Simulation summary

trigonal In4PAsSb2 in P3m1, (0001) in-plane biaxial strain of -1.5%; r²SCAN; atomic volume: 30.4 Å³ per atom